{"formula": "hydroxylated monoclinic HfO₂(1̄11) surface with terminal and bridging OH densities of 2.3 and 2.3 nm⁻², respectively", "case": "reaction O-H* + O-Zr(NMe2)3* → (O)2Zr(NMe2)2* + HNMe2 (later ligand exchange; following O-H* + Zr(NMe2)4 → O-Zr(NMe2)3* + HNMe2; the grafted Zr is bonded to two O of the surface), 1.31 nm² cell", "xc": "transition-state theory on ωB97M-V//r2SCAN+rVV10", "remark": "r2SCAN+rVV10 missed its lab check on barriers; the products lie above the transition state", "log10 of the rate constant of crossing the barrier in s⁻¹ (100 °C)": -5.6, "log10 of the rate constant of crossing the barrier in s⁻¹ (200 °C)": -1.8, "log10 of the rate constant of crossing the barrier in s⁻¹ (300 °C)": 0.6, "log10 of the rate constant of crossing the barrier in s⁻¹ (400 °C)": 2.3}
{"formula": "[Au(NH₂OH)(OH)] in water", "case": "linear, singlet, ligand bound by 1 amine N, protonated at O on N; ligand, in any protonation state: hydroxylamine", "xc": "B3LYP-D4/C-PCM with no outer waters", "highest harmonic wavenumber [cm-1]": 3784}